Simulation summary

PET-MAD-S 1.6 (machine-learned potential) gives a neutral F vacancy in Cu2NF (P-4m2) (32-atom cell, from the pure elements) a formation energy of 3.78 eV. MACE-MPA-0 (machine-learned potential) gives a neutral As monovacancy in rock-salt LaAs (As-rich case, periodic cell with 54 atoms) a formation energy of 2.67 eV. PET-OMat-S (machine-learned potential) gives a neutral In vacancy in InAl2GaO6 (R3) (40-atom cell, from the pure elements) a formation energy of 7.29 eV. SevenNet-l3i5 (machine-learned potential) predicts that a neutral O vacancy (site 5 of 5) in coesite (SiO2) (C2/c) (24-atom cell, O-rich) has a formation energy of 5.72 eV. DFT (PBE) predicts that a neutral Zr monovacancy in tetragonal HfZrC2 (P4/mmm) (32-atom supercell, elemental reference states) has a formation energy of 8.88 eV. DFT (PBE) predicts that a neutral Al-on-Cu antisite (next to 7 Al and 5 Cu) in Cu3Al4 (C2/m) (35-atom cell, Al-rich) has a formation energy of 0.21 eV. DFT (r2SCAN) gives a neutral Mo antisite on the Ta site in tetragonal TaWMo (I4mm) (27-atom supercell, elemental reference states) a formation energy of 0.36 eV. revPBE predicts that a neutral vanadium monovacancy in triclinic TiVO4 (P1) (36-atom supercell, elemental reference states) (remark: doubtful: it includes the strain energy of another functional's geometry) has a formation energy of 4.64 eV. DFT (PBEsol) gives neutral H at an interstitial site in rhombohedral In (R-3m) (27-atom supercell, elemental reference states) a formation energy of 0.81 eV. DFT (PBE) gives a neutral O monovacancy (site 2 of 4) in tetragonal NaLiI6O16 (P-4) (24-atom supercell, elemental reference states) a formation energy of 1.48 eV. DFT (PBEsol) predicts that a neutral Te monovacancy (site 4 of 4) in hexagonal WMo3Te8 (P-6m2) (36-atom supercell, elemental reference states) (remark: doubtful: it includes the strain energy of another functional's geometry) has a formation energy of 2.77 eV. DFT (PBE) gives neutral O at an interstitial site in hexagonal ScAl3C3 (P63/mmc) (42-atom supercell, elemental reference states) (remark: doubtful: it includes the strain energy of another functional's geometry) a formation energy of 1.01 eV. SevenNet-l3i5 (machine-learned potential) gives a neutral Si monovacancy (site 1 of 4) in monoclinic GeSi2N4 (Pm) (28-atom supercell, elemental reference states) a formation energy of 10.93 eV. MACE-MPA-0 (machine-learned potential) gives a neutral O monovacancy in a sheet of LiOH (24-atom supercell, elemental reference states) a formation energy of 4.67 eV. DFT (PBEsol) gives a neutral C monovacancy in orthorhombic NbWCN (Pmm2) (32-atom supercell, elemental reference states) a formation energy of 2.93 eV. DFT (PBEsol) predicts that a neutral Tl vacancy in Tl3SbS3 (R3m) (28-atom cell, from the pure elements) has a formation energy of 1.41 eV. PET-OMat-S (machine-learned potential) predicts that a neutral Ru monovacancy in rhombohedral RuPdSi4 (R-3m) (24-atom supercell, elemental reference states) has a formation energy of 1.74 eV. DFT (r2SCAN) predicts that a neutral Mg antisite on the Ag site in trigonal YAgMg (P31m) (27-atom supercell, elemental reference states) has a formation energy of 0.19 eV. PET-OMAD-S (machine-learned potential) gives a neutral P vacancy in CaZn2P2 (P-1) (under +1.5% of biaxial strain in the (10-10) plane, 30-atom cell, from the pure elements) a formation energy of 2.65 eV. MACE-MPA-0 (machine-learned potential) gives a neutral Ge antisite on the Mg site (site 2 of 2) in rhombohedral Mg2TiGeO6 (R3) (40-atom supercell, elemental reference states) a formation energy of 4.00 eV. LAK gives a neutral P antisite on the B site in zinc-blende BP (B-rich case, periodic cell with 32 atoms) (remark: doubtful: it includes the strain energy of another functional's geometry) a formation energy of 5.73 eV. SevenNet-l3i5+D3(BJ) (machine-learned potential) gives a neutral As monovacancy (next to 1 Al and 3 Ga) in CuPt-ordered GaAlAs2 (28-atom supercell, elemental reference states) a formation energy of 2.96 eV. LAK predicts that a neutral Ta monovacancy (3-fold site) in rhombohedral Ta8C5 (R-3m) (Ta-rich case, periodic cell with 26 atoms) (remark: doubtful: it includes the strain energy of another functional's geometry) has a formation energy of 2.71 eV. MACE-MPA-0+D3(BJ) (machine-learned potential) gives a neutral Li monovacancy (site 1 of 2) in rhombohedral Li2TaNbO6 (R3) (40-atom supercell, elemental reference states) a formation energy of 4.46 eV. DFT (r2SCAN) gives a neutral Cu vacancy in Pt2CuAl6 (P-3m1) (36-atom cell, from the pure elements) a formation energy of 1.71 eV. DFT-LDA predicts that a neutral Al vacancy (site 2 of 3) in InGa2Al3N6 (Pm) (24-atom cell, from the pure elements) (remark: doubtful: it includes the strain energy of another functional's geometry) has a formation energy of 9.62 eV. DFT-LDA predicts that a neutral O vacancy (site 4 of 4) in Y2TaNbO8 (C2) (24-atom cell, from the pure elements) (remark: doubtful: it includes the strain energy of another functional's geometry) has a formation energy of 6.93 eV. r²SCAN+D3(BJ) predicts that a neutral Si monovacancy in orthorhombic SiS2 (S-rich case, periodic cell with 36 atoms) has a formation energy of 2.50 eV. AM05 predicts that a neutral Ru monovacancy in B2 RuAl (Pm-3m) (Ru-rich case, periodic cell with 32 atoms) (remark: doubtful: it includes the strain energy of another functional's geometry) has a formation energy of 1.81 eV. DFT (r2SCAN) predicts that a neutral Te monovacancy (site 3 of 7) in trigonal Mo4STe7 (P3m1) (36-atom supercell, elemental reference states) (remark: doubtful: it includes the strain energy of another functional's geometry) has a formation energy of 2.42 eV. PBE+D3(BJ) gives a neutral S monovacancy (next to 3 Ti) in hexagonal TiMoS4 (P-6m2) (24-atom supercell, elemental reference states) a formation energy of 1.79 eV. PET-OMat-S (machine-learned potential) gives a neutral H interstitial in wurtzite GaN (P63mc) (36-atom cell, Ga-rich) a formation energy of 1.49 eV.